{"compound": "two-monolayer pseudomorphic Pt film on Ru(0001)", "method": "r2SCAN+rVV10", "remark": "the added element's arrangement is assumed", "d-band centre of top-layer Pt relative to the Fermi level [eV]": -2.40}
{"compound": "Pt(111) under 1.5% of biaxial compression", "method": "r2SCAN+rVV10", "remark": "the program warned about an electronic state", "d-band centre of top-layer Pt relative to the Fermi level [eV]": -2.41}